Computed values

Formula & Case & Method & Remark & Result \\
\hline
aqueous cleavage of the Si-N bond of Si(OH)-NH at a corner of the cage Si4(NH)6, whose other corners bear H (a cluster model of silicon nitride) by acid hydrolysis with H3O⁺ & 3 added explicit waters, c(etchant) = 1 mol/L, along the associative path & r2SCAN-D4/SMD//B3LYP-D4 & this method missed its lab check & G$_{rel}$ of the reactant complex (RC) at 25 °C, with the infinitely separated reactants set to zero -21.2 kJ/mol; activation free energy from the separated reactants to the first transition state (Si–O bond formation) at 25 °C 0.8 kJ/mol; G$_{rel}$ of the intermediate (adduct, 25 °C, separated reactants as reference) -15.5 kJ/mol; G(product complex) − G(separated reactants) at 25 °C -130.3 kJ/mol \\
aqueous Si–N cleavage of the Si(NHSiH$_{3}$)$_{2}$F-NHSiH$_{3}$ cluster model of SiN_x with water as the reactant and H$_{2}$SO$_{4}$ as the promoter & reactants plus 3 explicit H2O, preformed etchant complex conc. 1 M, associative mechanism & PBE0-D3(BJ)/SMD//B3LYP-D4 & this method missed its lab check & G$_{rel}$ of the reactant complex (RC) at 25 °C, with the infinitely separated reactants set to zero 22.5 kJ/mol; ΔG of the first intermediate (adduct) vs. separated reactants at 25 °C 6.8 kJ/mol; free energy of the hydrogen-transfer transition state TS2 with respect to the isolated reactants at 25 °C 15.5 kJ/mol; relative free energy at 25 °C of the adduct formed as the second intermediate, with the sum of the isolated reactants set to zero 11.9 kJ/mol; free energy of the Si–O bond-forming transition state TS3 relative to the isolated reactants at 25 °C 38.3 kJ/mol; Gibbs free energy of the third intermediate (adduct) relative to the separated reactants at 25 °C 2.5 kJ/mol \\
the aqueous cleavage of the Ge-Cl bond of Ge(OH)3-Cl by HF with H3O⁺ & 3 further explicit waters, etchant at 1 mol/L, its parts already together, associative path & PBE0-D3(BJ)/SMD//B3LYP-D4 & this method missed its lab check & G$_{rel}$ of the reactant complex (RC) at 25 °C, with the infinitely separated reactants set to zero 21.7 kJ/mol; Gibbs energy of activation for TS1 measured from the separated reactants (Ge-F formation and H transfer, 25 °C) 31.9 kJ/mol; G$_{rel}$ of the intermediate (adduct, 25 °C, separated reactants as reference) 22.6 kJ/mol; free energy of the second transition state (Ge–Cl bond breaking) relative to the isolated reactants at 25 °C 46.3 kJ/mol; G(product complex) − G(separated reactants) at 25 °C 39.5 kJ/mol \\
Si(NH$_{2}$)$_{3}$-NHSiH$_{3}$ + H$_{2}$SO$_{4}$ reaction in water (Si–N bond breaking, silicon nitride cluster model) & reactants plus 3 explicit H2O, preformed etchant complex conc. 1 M, associative mechanism & PBE0-D3(BJ)/SMD//B3LYP-D4 & this method missed its lab check & G$_{rel}$ of the reactant complex (RC) at 25 °C, with the infinitely separated reactants set to zero -49.0 kJ/mol; activation free energy from the separated reactants to the first transition state (Si–O bond formation) at 25 °C -38.0 kJ/mol; ΔG of the first intermediate (adduct) vs. separated reactants at 25 °C -54.7 kJ/mol; relative free energy at 25 °C of the adduct formed as the second intermediate, with the sum of the isolated reactants set to zero -100.6 kJ/mol; ΔG(separated reactants → H-transfer TS3) at 25 °C -101.6 kJ/mol; Gibbs free energy of the third intermediate (adduct) relative to the separated reactants at 25 °C -106.0 kJ/mol \\
the aqueous cleavage of the Ti-O bond of Ti(OH)3-OSi(OH)3 (a cluster model of a silicate of Ti) by water & 3 further explicit waters, in pure water, hydrolysis & r2SCAN-D4/SMD//B3LYP-D4 & this method missed its lab check; includes the metal's uptake of water; the metal may hold too few waters; forms with a further bridge, which can be much lower, were left out & G$_{rel}$ of the reactant complex (RC) at 25 °C, with the infinitely separated reactants set to zero -8.4 kJ/mol; ΔG$_{TS}$ relative to the free reactants for Ti–O bond scission at 25 °C 21.0 kJ/mol; G(product complex) − G(separated reactants) at 25 °C 10.7 kJ/mol \\
Ge–Ge bond scission by OH⁻ in water for the germanium model cluster Ge(GeH$_{3}$)$_{2}$F–GeH$_{3}$ & 3 further explicit waters, etchant at 1 mol/L & LC-ωPBE-D3(BJ)/SMD//B3LYP-D4 & this method missed its lab check & G$_{rel}$ of the reactant complex (RC) at 25 °C, with the infinitely separated reactants set to zero 27.4 kJ/mol; G(product complex) − G(separated reactants) at 25 °C 15.6 kJ/mol \\
acid hydrolysis of the Si–N bond in the silicon nitride cluster model Si(NH$_{2}$)$_{2}$F-NHSiH$_{3}$ by H$_{3}$O⁺ in aqueous solution & 6 added explicit waters, c(etchant) = 1 mol/L, along the associative path & PBE0-D3(BJ)/SMD//B3LYP-D4 & this method missed its lab check & G$_{rel}$ of the reactant complex (RC) at 25 °C, with the infinitely separated reactants set to zero -3.5 kJ/mol; activation free energy from the separated reactants to the first transition state (Si–O bond formation) at 25 °C 17.4 kJ/mol; ΔG of the first intermediate (adduct) vs. separated reactants at 25 °C -19.3 kJ/mol; relative free energy at 25 °C of the adduct formed as the second intermediate, with the sum of the isolated reactants set to zero -24.5 kJ/mol; ΔG‡ of TS3 (step with 2 H transfers) with respect to the separated reactants at 25 °C -27.1 kJ/mol; Gibbs free energy of the third intermediate (adduct) relative to the separated reactants at 25 °C -61.0 kJ/mol \\
the aqueous cleavage of the Si-H bond of SiH(SiH3)2-H (a cluster model of silicon) by HF & 3 further explicit waters, etchant at 1 mol/L, associative path & DLPNO-CCSD(T)/CBS//B3LYP-D4 plus ωB97M-V/SMD solvation & this method missed its lab check & G$_{rel}$ of the reactant complex (RC) at 25 °C, with the infinitely separated reactants set to zero 32.0 kJ/mol; Gibbs energy change at 25 °C on going from the separated reactants to transition state 1 (Si-F formation accompanied by 2 H transfers) 101.6 kJ/mol; G$_{rel}$ of the intermediate (adduct, 25 °C, separated reactants as reference) 101.8 kJ/mol; G(product complex) − G(separated reactants) at 25 °C -26.7 kJ/mol \\
F⁻-mediated hydrolysis of the Si–O linkage in the SiO$_{2}$ model compound Si(OH)$_{2}$F-OSiH$_{3}$ under aqueous conditions & 3 added explicit waters, c(etchant) = 1 mol/L, along the associative path & LC-ωPBE-D3(BJ)/SMD//B3LYP-D4 & this method missed its lab check & G$_{rel}$ of the reactant complex (RC) at 25 °C, with the infinitely separated reactants set to zero 2.6 kJ/mol; activation free energy from the separated reactants to the first transition state (Si–O bond formation) at 25 °C 36.5 kJ/mol; ΔG of the first intermediate (adduct) vs. separated reactants at 25 °C 33.3 kJ/mol; relative free energy at 25 °C of the adduct formed as the second intermediate, with the sum of the isolated reactants set to zero 37.7 kJ/mol; G(TS3, Si-O breaking + H transfer) − G(separated reactants) at 25 °C 41.7 kJ/mol; G(product complex) − G(separated reactants) at 25 °C 18.3 kJ/mol \\
aqueous oxidation of the Si-Si bond of SiH2(OH)-Si(GeH3)3 (a cluster model of SiGe) by HO2⁻ & 3 additional explicit water molecules, 1 M etchant, stepwise oxidation & ωB97M-V/C-PCM//B3LYP-D4 & this method missed its lab check & G$_{rel}$ of the reactant complex (RC) at 25 °C, with the infinitely separated reactants set to zero -12.3 kJ/mol; activation free energy from the separated reactants to the first transition state (Si–O bond formation) at 25 °C 13.1 kJ/mol; G$_{rel}$ of the intermediate (adduct, 25 °C, separated reactants as reference) -10.2 kJ/mol; G(TS2) − G(separated reactants) for Si–O bond making, Si–Si and O–O bond breaking and H transfer at 25 °C -6.9 kJ/mol; G(product complex) − G(separated reactants) at 25 °C -516.4 kJ/mol \\
the aqueous cleavage of the Mo-O bond of MoO2(OH)-OMoO2OH (a cluster model of MoO3) by two HF & 3 further explicit waters, etchant at 1 mol/L, its parts already together, a path on which the metal first binds the new group & PBE0-D3(BJ)/SMD//B3LYP-D4 & this method missed its lab check; includes the metal's uptake of water; the metal may hold too few waters; forms with a further bridge, which can be much lower, were left out & G$_{rel}$ of the reactant complex (RC) at 25 °C, with the infinitely separated reactants set to zero 9.7 kJ/mol; activation free energy from the separated reactants to the first transition state (Mo–F bond formation) at 25 °C 27.7 kJ/mol; relative Gibbs energy of intermediate 1 (bond intact, new group other than H2O on the metal center, 25 °C, separated reactants = 0) -2.5 kJ/mol; free energy of the second transition state (Mo–F bond formation and hydrogen transfer) with respect to the isolated reactants at 25 °C 8.9 kJ/mol; Gibbs free energy change at 25 °C from the separated reactants to the second intermediate, with the bond intact and a new non-water ligand on the metal center -11.3 kJ/mol; ΔG(separated reactants → H-transfer TS3) at 25 °C 1.4 kJ/mol \\
breaking of the Si-O bond in a cluster model of SiO$_{2}$, Si(OH)$_{2}$F-OSiH$_{3}$, on reaction with H$_{2}$SO$_{4}$ in the aqueous phase & reactants plus 3 explicit H2O, preformed etchant complex conc. 1 M, associative mechanism & ωB97M-V/C-PCM//B3LYP-D4 & this method missed its lab check & G$_{rel}$ of the reactant complex (RC) at 25 °C, with the infinitely separated reactants set to zero 17.2 kJ/mol; activation free energy from the separated reactants to the first transition state (Si–O bond formation) at 25 °C 31.9 kJ/mol; ΔG of the first intermediate (adduct) vs. separated reactants at 25 °C 28.5 kJ/mol; free energy of the hydrogen-transfer transition state TS2 with respect to the isolated reactants at 25 °C 76.1 kJ/mol; relative free energy at 25 °C of the adduct formed as the second intermediate, with the sum of the isolated reactants set to zero 66.1 kJ/mol; Gibbs free energy of TS3 (Si-O bond cleavage) relative to the separated reactants at 25 °C 63.2 kJ/mol \\
the aqueous cleavage of the Si-N bond of SiH3-NHSiH3 (a cluster model of hydrogen-rich nitride or polysilazane) by HF with H3O⁺ & 3 further explicit waters, etchant at 1 mol/L, its parts already together, associative path & LC-ωPBE-D3(BJ)/SMD//B3LYP-D4 & this method missed its lab check & G$_{rel}$ of the reactant complex (RC) at 25 °C, with the infinitely separated reactants set to zero 17.8 kJ/mol; Gibbs energy of activation for TS1 measured from the separated reactants (Si-F formation and H transfer, 25 °C) 27.9 kJ/mol; G$_{rel}$ of the intermediate (adduct, 25 °C, separated reactants as reference) -26.6 kJ/mol; free energy of the second transition state (Si–N bond breaking) relative to the isolated reactants at 25 °C -8.0 kJ/mol; G(product complex) − G(separated reactants) at 25 °C -46.3 kJ/mol \\
the aqueous cleavage of the Ge-O bond of Ge(OH)3-OGeH3 (a cluster model of GeO2) by H2O2 (keeping its O-O bond) & 3 further explicit waters, etchant at 1 mol/L, associative path & ωB97M-V/C-PCM//B3LYP-D4 & this method missed its lab check & G$_{rel}$ of the reactant complex (RC) at 25 °C, with the infinitely separated reactants set to zero 18.3 kJ/mol; ΔG of the first intermediate (adduct) vs. separated reactants at 25 °C 39.8 kJ/mol; free energy of the hydrogen-transfer transition state TS2 with respect to the isolated reactants at 25 °C 52.4 kJ/mol; relative free energy at 25 °C of the adduct formed as the second intermediate, with the sum of the isolated reactants set to zero 49.5 kJ/mol; Gibbs free energy of the third intermediate (adduct) relative to the separated reactants at 25 °C 32.4 kJ/mol; ΔG(TS4) vs. separated reactants (Ge–O cleavage, 25 °C) 39.4 kJ/mol \\
the aqueous cleavage of the Si-N bond of SiF3-NHSiH3 (a cluster model of silicon nitride) by HF & 3 further explicit waters, etchant at 1 mol/L, associative path & PBE0-D3(BJ)/SMD//B3LYP-D4 & this method missed its lab check & G$_{rel}$ of the reactant complex (RC) at 25 °C, with the infinitely separated reactants set to zero 27.8 kJ/mol; Gibbs energy change at 25 °C on going from the separated reactants to transition state 1 (Si-F formation accompanied by 2 H transfers) 34.3 kJ/mol; ΔG of the first intermediate (adduct) vs. separated reactants at 25 °C -0.6 kJ/mol; ΔG(TS2, 2 H transfers) vs. separated reactants at 25 °C -1.5 kJ/mol; relative free energy at 25 °C of the adduct formed as the second intermediate, with the sum of the isolated reactants set to zero -19.1 kJ/mol; free energy of the Si–O bond-forming transition state TS3 relative to the isolated reactants at 25 °C -4.2 kJ/mol \\
reaction of the OH⁻ anion with Si(OH)$_{3}$–OSi(OH)$_{3}$ (model compound for SiO$_{2}$) that cleaves the Si–O linkage in water & no further explicit waters, etchant at 1 mol/L, associative path & LC-ωPBE-D3(BJ)/SMD//B3LYP-D4 & this method missed its lab check; with so few waters the separated reactants lie too high, so the etchant seems too reactive & G$_{rel}$ of the reactant complex (RC) at 25 °C, with the infinitely separated reactants set to zero -62.8 kJ/mol; Gibbs energy of activation for TS1 measured from the separated reactants (Si-O formation and H transfer, 25 °C) -26.3 kJ/mol; G$_{rel}$ of the intermediate (adduct, 25 °C, separated reactants as reference) -49.1 kJ/mol; free energy of the second transition state (Si–O bond breaking) relative to the isolated reactants at 25 °C -25.7 kJ/mol; G(product complex) − G(separated reactants) at 25 °C -50.9 kJ/mol \\